| compound | symmetry | case | method | mean density of states in a window of roughly ±0.4 eV centred on E_F [states/eV per atom] | spin polarization near E_F [%] | net spin magnetic moment per cell [μB] | maximum site-projected spin moment [μB] |
|---|---|---|---|---|---|---|---|
| cubic BaFeO3 | Pm-3m | Cr substituting for Fe, 1 in 7 | r2SCAN+rVV10 | 0.088 | 56.50 | 26 | 3.797 |